InGaZnO4 (amorphous, low density, 4.75 g/cm³), O atom (bonded to 2 In and 1 Zn; 3.59 Å from the defect) at an O vacancy with one H 4.1 Å away (charge +1; as H on metal; the missing O was bonded to 2 Ga and 1 Zn; the metals nearest to the vacant site are Zn at 2.0 Å, Ga at 2.5 Å, Ga at 3.3 Å, In at 3.6 Å and In at 3.7 Å) | HSE06 on r2SCAN geometries (remark: such values missed their lab check; a learned potential made the glass; includes a lasting rearrangement of the glass) | quadrupole coupling C_Q of ¹⁷O 5.74 MHz
amorphous 3:2:1 indium-gallium-zinc oxide, O atom (bonded to 1 In, 1 Ga and 2 Zn; 3.22 Å from the defect) at interstitial H (charge -1; as a hydroxyl; nearest metals Ga at 2.5 Å, In at 2.6 Å, Zn at 2.6 Å, Zn at 3.0 Å and In at 3.1 Å) | r2SCAN meta-GGA (remark: not checked against measurements; a learned potential made the glass; it may ionize in a larger cell; metals trap two of the electrons, and in HSE06 such forms are almost never as stable as charge +1; includes a lasting rearrangement of the glass; without the cell's charged background, about 0.2 eV higher per unit of positive charge; with the core hole its sign may differ) | initial-state O 1s binding-energy shift (relative to its element's mean in the defect-free film) 0.16 eV | initial-state O 1s binding-energy shift (relative to the same atom without the defect) -0.06 eV
antiparallel bilayer of CdI2-type ZnI2 with AbC AcB stacking, stacking listed bottom to top, anions in uppercase | HSE06 on r2SCAN+rVV10 geometries (remark: not checked against measurements) | mean electrostatic potential at the upper layer's atoms minus the lower's 5.0 mV
amorphous 2:1:1 indium-gallium-zinc oxide, Ga atom (neighbours O at 1.82, 1.83 and 1.93 Å; H at 1.57 Å; nearest metal In at 3.13 Å; 1.57 Å from the defect) at an O vacancy holding one H (charge -1; as H on metal; the missing O was bonded to 1 In and 2 Ga; nearest metals Ga at 1.9 Å, Ga at 2.0 Å, In at 2.3 Å, In at 3.0 Å and Zn at 3.5 Å) | LAK ΔSCF on r2SCAN geometries (remark: not checked against measurements; a learned potential made the glass; it may ionize in a larger cell; metals trap two of the electrons, and in HSE06 such forms are almost never as stable as charge +1; without the cell's charged background, about 0.2 eV higher per unit of positive charge) | core-level Ga 2p binding-energy shift (relative to its element's mean in the defect-free film) -0.22 eV
CH3CCHC(CH3)O(a) → CH3C(O)CHCCH2(a) + H(a) on RuAl(110)-Al/Ru | optB88-vdW//rev-vdW-DF2 (remark: not checked against measurements) | reaction energy (each species adsorbed separately) -0.23 eV
Mg-doped InAlP2 (P-4m2, 1.4×10²¹ cm⁻³, 12.5% of In sites substituted), ordered alloy, neutral dopants in a periodic supercell, undoped r2SCAN lattice parameters, without SOC | LAK on r2SCAN geometries (remark: not checked against measurements) | dopant scattering potential for holes (rms matrix element times cell volume, between states 0.78 Å⁻¹ apart and 0.21 eV from the band edge) 35 eV Å³
In2O3 in the amorphous state, O atom (bonded to 3 In at 2.10 to 2.11 Å), defect-free quenched configuration #5 | LAK on r2SCAN geometries (remark: such values missed their lab check; a learned potential made the glass) | quadrupole coupling C_Q of ¹⁷O 4.24 MHz
TaN [P-6m2], cleavage through a sheet of Cl on N sites in the (10-10) plane, WC-type structure, 2.95 Cl per nm² or 1 per 4 primitive cells of the plane, neutral cell, cut between atomic planes 1.70 Å apart, with N outermost on one side and Ta on the other, with Cl on the relaxed surface after cleaving | r2SCAN meta-GGA (remark: r2SCAN probably overstates the clean faces' magnetism; the clean faces are a reconstruction, which may need heat to form) | work function (of the face with Cl, on the side cut with N outermost) 3.48 eV
wurtzite ZnO [No. 186], complex formed by an Al atom occupying a Zn lattice site and a Mg atom occupying a Zn lattice site, charge +1, Cs symmetry, local vibrational mode: the 4th highest of 9, mostly of atoms other than the defect's Al and Mg | r2SCAN meta-GGA | share of the mode's kinetic energy (on an O 1.79 Å from the defect's Al, the highest in share of 4 such) 0.25 | share of the mode's kinetic energy (on an O 1.79 Å from the defect's Al, the 2nd highest in share of 4 such) 0.25 | share of the mode's kinetic energy (on an O 1.79 Å from the defect's Al, the 3rd highest in share of 4 such) 0.23 | share of the mode's kinetic energy (on an O 1.79 Å from the defect's Al, the 4th highest in share of 4 such) 0.22
β-Si3N4 (0001) slab, Si-H coverage 6.0 nm⁻² and NH coverage 6.0 nm⁻², etch step (*N)2(*NH)SiH + HF(g) + NH3(g) → (*N)(*NH)SiHF + *NH + NH3(g) (HF breaking the Si-N back bond (to *N), with NH3 as the proton's relay), cell area 1.50 nm² | r2SCAN+rVV10 | zero-point correction to the activation barrier (from the adsorbed state) -0.02 eV | zero-point correction to the transition-state energy (relative to the separated reactants) 0.14 eV | zero-point correction to the co-adsorption energy of both molecules before reaction 0.15 eV | zero-point correction to the reaction energy (from the separated reactants to the separated products) 0.12 eV
diamond cubic Si, complex formed by a substitutional Au impurity and a Fe interstitial, charge 0, spin 3/2, about Cs symmetry, nucleus: Si with 4 Si at 2.34 to 2.40 Å and 1 Fe at 2.61 Å, 2.61 Å from the atom with the most spin | PBEsol on HSE06 geometries (remark: another electronic state than HSE06's; not a gapped ground state in this method) | net spin on the atom (in its Voronoi cell) 0.052 electrons
RuCp2 adsorbed on AlN(0001), with three F for every four top Al atoms, undissociated, 1.00 molecules/nm² | r2SCAN+rVV10 (remark: the slab has an unscreened polarization field; a bond of the surface opens) | shortest bond from adsorbate C to surface Al 2.40 Å | largest change in Ru-C bond length on adsorption -0.040 Å | largest change in C-C bond length on adsorption 0.031 Å | largest change in C-H bond length on adsorption 0.014 Å